Simulation summary

Within PBE, NbFeB (P-62m) (remark: doubtful) is found to have a magnetic moment of 0.04 μB/atom. TiPtSi (Pnma) (-2% (010) biaxial strain) was studied in PBEsol, where its lowest optical phonon frequency at Γ (imaginary shown as negative) equals 78.14 cm^-1.